Calculated properties

1. Fe4MoTi5 (P4/mmm): r²SCAN colour CIELAB (L*) 81, colour CIELAB (a*) 1, colour CIELAB (b*) 0.00, colour CIELAB (C*) 1
2. AuLa2Zn16 (R3m): r²SCAN energy of formation -0.32 eV/atom